Simulation summary

With DFT-r2SCAN, we obtain for a neutral As vacancy (site 2 of 2) in CuPbAsS3 (Pmn21) (24-atom cell) (remark: doubtful: the moment doesn't fit the electron count, so bands are partly filled on this k-mesh) a total spin moment per cell of 2.1 μ_B and a largest local magnetic moment (spin contribution) of 0.297 μ_B.

Calculations on Bi_Pt in LT-TiPtGe (12.5% Bi) with DFT (LDA) (remark: doubtful: the moment doesn't fit the electron count, so bands are partly filled on this k-mesh) yield a total spin moment per cell of 2.656 μ_B and a largest local magnetic moment (spin contribution) of 0.334 μ_B.